crystal; space group; case; theory; electron affinity (EA) [eV]
alpha-KBH4; F-43m; (110)-oriented surface, d_slab = 9.5 Å; DFT-LDA; 1.17